DFT results

| formula | system | method | remark | ⟨d⟩ of the stretching bonds [Å] |
|---|---|---|---|---|
| α-cristobalite SiO2(101) with 4.9 single silanols per nm² | band of the antisymmetric C-H stretch of CH3 bonded to Hf (2 modes per cell) at the reacting site after the step O-H* + Hf(MeCp)2Me(OMe) → O-Hf(MeCp)Me(OMe)* + MeCpH, 1.6 nm² cell | rev-vdW-DF2 | the product may have lower forms | 1.105 |